{"formula": "NaYSiSe4", "sg": "P21", "xc": "r²SCAN+rVV10", "theoretical band gap [eV]": 2.5}
{"formula": "Mg2Ni3Bi", "sg": "P-3m1", "xc": "r²SCAN", "theoretical band gap [eV]": 0.0}